r2SCAN predicts that Sc2HfRh3Ge3 [Amm2] has a mean interband ε2 from 800 to 2500 nm of 21.

r2SCAN gives PdAg2Au6 [C2/m] a mean interband ε2 from 800 to 2500 nm of 23.

r2SCAN gives Ti2VC3 [Immm] a mean interband ε2 from 800 to 2500 nm of 14.

r2SCAN gives NbNiSb [Pnma] a mean interband ε2 from 800 to 2500 nm of 40.

r2SCAN gives La2Sc4Sn3O2 [I4/mmm] a mean interband ε2 from 800 to 2500 nm of 18.

r2SCAN predicts that Sc8CP3Te4 [R-3m] has a mean interband ε2 from 800 to 2500 nm of 5.0.

r2SCAN predicts that BaPt2Zn4 [P42/mnm] has a mean interband ε2 from 800 to 2500 nm of 25.

r2SCAN gives ZrRhGa2 [Cmcm] a mean interband ε2 from 800 to 2500 nm of 26.

r2SCAN predicts that Nb4VNi4P4 [I4/m] has a mean interband ε2 from 800 to 2500 nm of 42.

r2SCAN gives Sr2AuAl6Si4 [R-3m] a mean interband ε2 from 800 to 2500 nm of 9.6.

r2SCAN gives Sr2Ga3Si [Fmmm] a mean interband ε2 from 800 to 2500 nm of 7.7.

r2SCAN gives Ta3CoB7 [Cmcm] a mean interband ε2 from 800 to 2500 nm of 49.